HSE06 run on orthorhombic SrFe2O4 in Imma, no. 74 finished: bulk modulus = 145 GPa